Simulation summary

An O atom (bonded to 2 In, 1 Ga and 1 Zn; to 1 In, 1 Ga and 1 Zn without the defect; 3.12 Å from the defect) at interstitial H (charge +1; as a hydroxyl; nearest metals Ga at 2.4 Å, Zn at 2.5 Å, In at 2.5 Å, Zn at 2.7 Å and In at 2.7 Å) in amorphous In-Ga-Zn oxide (In:Ga:Zn = 4:2:3) was studied in LAK on r2SCAN geometries (remark: such values missed their lab check; a learned potential made the glass), where its quadrupole coupling C_Q of ¹⁷O equals 4.39 MHz. a free-standing (210) film of 8 cation layers cut from antipolar orthorhombic (Pbca) HfO2 (indexed on a 10.0 × 5.2 × 5.0 Å cell, bare) was studied in r2SCAN+rVV10 (remark: not checked against measurements), where its effective coordination number in cation layer 1 (counted from the surface, mean of both faces) equals 5.3, its effective coordination number in cation layer 2 (counted from the surface, mean of both faces) equals 6.7, its effective coordination number in cation layer 3 (counted from the surface, mean of both faces) equals 6.9 and its effective coordination number in cation layer 4 (counted from the surface, mean of both faces) equals 6.9. one N atom replacing one O atom in amorphous In-Ga-Zn oxide (In:Ga:Zn atomic ratio 1:3:2) (O site, original bond lengths 1.85 Å (Ga), 2.09 Å (In), 2.09 Å (In), Fermi energy at the CBM, relative to ½N2 and ½O2) was studied in HSE06 hybrid DFT (remark: a learned potential made the glass; not checked against measurements, and a related check on crystals missed; a single hole may be bound too weakly; one site in one model), where its formation energy (charge 0) equals 4.74 eV. A free-standing 0.47 nm diameter [001] nanowire of NiSi [Pnma] (8 atoms per repeat, as Ni4Si4) was studied in RPBE on rescaled r2SCAN geometries, where its density of states at the Fermi level equals 0.556 states/(eV atom). RuO4 adsorbed on a full inhibitor layer of 2,2,6,6-tetramethyl-3,5-heptanedione (enol) (bound by Hthd + OH* → C11H19O2* + H2O; 1.4 per nm²), less one molecule per cell, on amorphous SiO2 with 4.1 OH per nm² (1.45 nm² cell) was studied in HSE06-D3(BJ)//r2SCAN+rVV10 (remark: not checked against measurements; one patch of a glass that a learned potential made; the slab has a lower form), where its molecular adsorption energy (negative if bound) equals -0.59 eV. the gas-phase dissociation AlMe2(nBu) → AlMe(nBu) + CH3 was studied in B2GP-PLYP-D3(BJ)//ωB97X-D3(BJ) (remark: not checked against measurements), where its bond dissociation energy at 0 K equals 3.47 eV. Within r2SCAN meta-GGA, a free-standing wire, 0.46 nm across and running along [100], of tetragonal Al3 Ti1 [No. 139] (D022 structure, 4 atoms per repeat, as Al3Ti) (remark: magnetic here, unlike the bulk, perhaps spuriously; functionals differ widely on its moments; another spin state competes) is found to have a density of states at the Fermi level (broadened, with the Fermi level inside its gap) of 0.0214 states/(eV atom). Within r2SCAN meta-GGA, Cd on Ir's site at the top of the slip by 1/6[11-2] on (111) in Ir [Fm-3m] (remark: not checked against measurements) is found to have a segregation energy (on the site nearest the fault plane, negative if bound) of -0.333 eV and a change in the fault energy per 1% of sites (estimated for a dilute random solution) of -13.6 mJ/m². the gas-phase ion-pair formation e⁻ + InMe3(PH3) → InMe3⁻ + PH3⁺ + e⁻ was studied in ωB97M-V//ωB97X-D3(BJ) (remark: not checked against measurements), where its thermochemical threshold energy at 0 K equals 9.91 eV. The reaction SiH3CH3(g) → SiH3* + CH3* (dissociative adsorption) at the two atoms of one dimer (bare Ge and bare Ge) on Ge(001)-(2×1):H surface, apart from the reacting sites (surface supercell of 2.56 nm²) was studied in r2SCAN+rVV10 (remark: not checked against measurements), where its adsorption energy before reaction (negative if bound) equals -0.49 eV and its reaction energy (from the separated reactants to the product) equals -1.57 eV. Within scalar-relativistic LDA, a single gas-phase pair of neutral Ag and Lu atoms (pair energy minus the sum of the isolated-atom energies, lowest state found) (remark: not checked against measurements) is found to have an interaction energy (1.5 Å apart) of 22.37 eV, an interaction energy (1.6 Å apart) of 13.58 eV, an interaction energy (1.8 Å apart) of 4.142 eV, an interaction energy (2 Å apart) of 0.050 eV, an interaction energy (2.2 Å apart) of -1.753 eV and an interaction energy (2.4 Å apart) of -2.493 eV. Within r2SCAN ΔSCF on r2SCAN+rVV10 geometries, a C atom (in C8H25HfN4; bonded to 3 H and N; C-N 1.48 Å; one of 2 alike) of reacted Hf(NMe2)4 (turned into C8H25HfN4 (with H from the slab, on O)) on (0001)-oriented β-Si3N4 with surface concentrations of 6.0 × 10¹⁴ OH/cm² and 6.0 × 10¹⁴ NH/cm² (0.67 nm⁻² coverage) (remark: its lab check passed, but had no case like this; the surface is metastable, as it has a lower form; other products may be lower) is found to have a core-level C 1s binding energy (from the vacuum level of the adsorbate-free surface, calibrated to one measured line) of 291.43 eV. 5L WS2 (AbA BcB AbA CaC AbA) (anion positions in capital letters, lowest atomic plane first) was studied in DFT-LDA (remark: not checked against measurements; the LDA lacks long-range dispersion), where its interlayer binding energy (per interface) equals 12.09 meV/Å². Within DD-PBE0, one N atom replacing one O atom in amorphous In-Ga-Zn oxide (In:Ga:Zn atomic ratio 2:1:1) (relative to half a molecule each of N2 and O2, electron chemical potential at the CBM, O site with original nearest neighbours Zn at 1.91, 1.95 Å and In at 2.18, 2.28 Å) (remark: a learned potential made the glass; not checked against measurements, and a related check on crystals missed; a single hole may be bound too weakly; one site in one model) is found to have a formation energy (charge 0) of 4.78 eV. Within r2SCAN+rVV10, the band of the symmetric B-Cl stretch of Cl bonded to B (mixed with the motion of the slab's own bonds; Si-B stretch of B bonded to two Cl and Si; one mode per cell) at the reacting site after the step BCl3(g) → BCl2* + Cl* (at the two atoms of one dimer (bare Si and bare Si)) on otherwise hydrogen-saturated 2×1 silicon (001) surface (simulation cell of 2.4 nm²) (remark: the product may have lower forms) is found to have a mean length of the stretching bonds of 1.748 Å, a Cartesian force constant between the bond's two atoms (along the bond) of 17.2 eV/Å² and a share of the named motion in the band of 26 %. A V_Al-H_i pair in θ-Al2O3 [No. 12] (most stable geometry for each charge state) was studied in DD-r2SCAN (remark: not checked against measurements), where its transition level above valence band (0/-1) equals 2.03 eV, its pressure coefficient of the transition level's height above the valence band (0/-1) equals -13 meV/GPa and its pressure coefficient of the transition level's depth below the conduction band (0/-1) equals 58 meV/GPa. Within r2SCAN+rVV10, a zero-bias junction of FE HfO2(001) (Pca2_1) with O-terminated RuO2(100) on both sides (8 cation planes thick, rutile RuO2 strained to fit the film, abrupt single-domain model, polarization counted from cubic fluorite, at the interface that the polarization points away from) (remark: not checked against measurements; an electrode reconstructed; the film reconstructed here) is found to have an areal density of contacts from the film's Hf to the electrode's Ru of 14.0 per nm², a shortest length of contacts from the film's Hf to the electrode's Ru of 2.93 Å and a mean length of contacts from the film's Hf to the electrode's Ru of 3.29 Å. gaseous BiS⁻ (triplet, anion of: bismuth monosulfide) was studied in B2GP-PLYP-D3(BJ)//ωB97X-D3(BJ) (remark: the singlet is spin-contaminated, so the true gap is probably about twice this), where its electronic energy of the singlet relative to the triplet equals 0.21 eV. Mn on the Cu site at the (101)[010] symmetric tilt grain boundary of θ-CuAl2 (segregant areal density 1.08 nm^-2) was studied in r2SCAN meta-GGA (remark: a lower structure of the clean boundary exists; the solute's site lies off the boundary plane; the functionals differ on the solute's moment), where its magnetic moment of the Mn solute equals 2.62 μB. Within harmonic transition-state theory on RPBE//rev-vdW-DF2, dissociation of adsorbed SiClI3 into adsorbed SiI3 and an adsorbed Cl atom on Si-terminated PtSi(011) (axes b < a < c) (remark: a pose with a barely broken bond is lower; the path may rise further; it probably has a faster way to split; only an estimate, as no saddle converged) is found to have a log10 of the backward rate constant in s⁻¹ (300 °C, per site at unit coverages) of -1.7. aqueous-phase Si–H hydrolysis of SiHF2-H by H2O (neat H₂O, associative path, 3 added explicit H₂O) was studied in ωB97M-V/C-PCM//B3LYP-D4 (remark: this method missed its lab check; a structure keeps a stray imaginary mode), where its Gibbs energy of the intermediate relative to the separated reactants (adduct, 25 °C) equals 30.9 kJ/mol. Within harmonic transition-state theory on r2SCAN+rVV10//rev-vdW-DF2, the decomposition of surface-bound RuO2 to surface-bound RuO and O on Ru(0001) with 3.9 coadsorbed C atoms per nm² (A = 1.02 nm²) (remark: the same calculation in rev-vdW-DF2 missed its lab check on clean surfaces' barriers; the search may have missed a lower arrangement of the layer) is found to have a log10 of the forward rate constant in s⁻¹ (200 °C) of 8.9, a log10 of the forward rate constant in s⁻¹ (300 °C) of 9.6 and a log10 of the forward rate constant in s⁻¹ (400 °C) of 10.1. Within transition-state theory on rev-vdW-DF2//r2SCAN+rVV10, the reaction Ru(EtCp)2 → C14H17Ru* + H* (by C-H scission, on the surface's metal atoms; Ru(EtCp)2 = bis(ethylcyclopentadienyl)ruthenium) at a full inhibitor layer of hexanethiol (bound by HexSH → C6H13S* + ½ H2; 5.6 per nm²) on clean TiN(100) (A = 1.78 nm², P = 10 Pa) (remark: not checked against measurements; from a constrained structure, not a true saddle; its electronic state is in doubt; with estimated vibrations) is found to have a Arrhenius activation energy of the reaction from the adsorbed state (250 °C) of 7.05 eV and a log10 of the rate constant of the reaction from the adsorbed state in s⁻¹ (250 °C) of -54.4. the gas-phase dissociative electron attachment e⁻ + NEtMe2 → CH3N(CH2)CH2CH3⁻ + H (parent molecule: ethyldimethylamine) was studied in B2GP-PLYP-D3(BJ)//ωB97X-D3(BJ) (remark: not checked against measurements), where its thermochemical threshold energy at 0 K equals 4.18 eV. A Ti_i center in monoclinic Al7 N8 Sc1 [No. 8] (ordered phase of the alloy) was studied in G0W0@r2SCAN + r2SCAN relaxation energies (remark: a lower state may be missing; less sure for a partly filled d or f shell; an unsure finite-size correction; the host's gap may be too narrow; not converged with the cell's size; not checked against measurements), where its transition level above valence band (+4/+3) equals 1.56 eV. the reaction MoO2F* → MoO2* + F* on Mo(110) precovered with 10.7 O per nm² (1.12 nm² cell) was studied in rev-vdW-DF2 (remark: this method puts whole depositions too far uphill; the layer rearranges into a higher form than its reference, and a lower one may exist; the layer has a lower arrangement that the search missed), where its reaction energy (each species adsorbed separately) equals 1.10 eV. A C atom (bonded to O and Co) of intact adsorbed CoCp(CO)2 on bare non-crystalline InGaZnO4 (0.86 nm⁻² coverage) was studied in r2SCAN on r2SCAN+rVV10 geometries (remark: one small patch, and a learned potential made the glass; a bond of the surface opens; less sure, as electrons probably drifted into a level that the hole pulls down), where its Bader charge of C (with the core hole, counting its charge) equals 0.40 e and its adsorbate's gain of Bader electrons with the core hole (which overstates the charge transfer) equals 0.30. Within DD-PBE0 on HSE06 geometries, C on O's site in wurtzite ZnO [P63mc] (charge 0, spin 1, about C1 symmetry, nucleus: O with 4 Zn at 1.97 to 2.00 Å, 3.18 Å from the atom with the most spin, mean of 2 alike) is found to have an isotropic ¹⁷O hyperfine coupling a of -10.4 MHz, an axial ¹⁷O hyperfine coupling b (A∥ = a + 2b) of -3.57 MHz and a net spin on the atom (in its Voronoi cell) of 0.042 electrons. Within ωB97M-V/SMD//B3LYP-D4, the aqueous cleavage of the Si-H bond of SiH(SiH3)2-H (a cluster model of silicon) by HF with H3O⁺ (explicit solvation by 3 extra waters, 1 molar etchant in preassociated form, direct channel, not via an adduct) (remark: this method missed its lab check) is found to have an electronic energy of the reactant complex relative to the separated reactants of -20.5 kJ/mol, an electronic energy of the transition state relative to the separated reactants (Si-F forms, Si-H breaks and 3 H transfers) of 49.3 kJ/mol and an electronic energy of the product complex relative to the separated reactants of -62.0 kJ/mol. Within r2SCAN+rVV10//rev-vdW-DF2, the Al(C2H5)F* fragmentation step giving AlF* + C2H5* on a CoAl(110) slab with an Al/Co mixed termination (remark: this method puts whole depositions too far uphill; the slab's lower magnetic state isn't used) is found to have a reaction energy (each species adsorbed separately) of -0.43 eV. a (001) superlattice of rutile TiO2 and SnO2 (2 and 2 cation planes in turn, stress-free, space group P-421m) was studied in HSE06 on r2SCAN+rVV10 geometries (remark: not checked against measurements), where its calculated band gap equals 3.52 eV. SiH3N(CH3)2 on Si-terminated tetragonal WSi2(112) was studied in rev-vdW-DF2 (remark: this method missed its lab check on binding energies), where its harmonic free energy of adsorption at 10 Pa (200 °C) equals 0.10 eV, its harmonic free energy of adsorption at 10 Pa (300 °C) equals 0.37 eV and its harmonic free energy of adsorption at 10 Pa (400 °C) equals 0.65 eV.